First-principles data

NaH2PO4 (sodium dihydrogen phosphate) (#43) was studied in HSE, where its calculated direct gap Eg,dir equals 7.490 eV.